With r2SCAN+D3(BJ), we obtain for Nb2WMoSe8 (space group Pmm2) (-1% biaxial strain in the (010) plane) a first-shell Se bond distance (max.) of 2.593 angstrom.
With PET-OMat-S (machine-learned potential), we obtain for Zr3CN2 (space group C2/m) a lowest optical phonon frequency at Γ (imaginary shown as negative) of 151.4 cm^-1.
Calculations on H₂TaNbO₆ (space group #146) with PBE0@PBE yield a theoretical minimum direct band gap of 5.449 eV.
Calculations on FeZnAsCl (space group Cm) with PBE+D3(BJ) yield a largest single-site spin moment (m_max) of 3.146 Bohr magnetons.